MnO in P63/mmc by r²SCAN+U → resultant moment per magnetic site with spin orientations relaxed 0.00 μ_B
Fe3Sb2O4Br4 in Cmce by r²SCAN+U+rVV10 → resultant moment per magnetic site with spin orientations relaxed 0.00 μ_B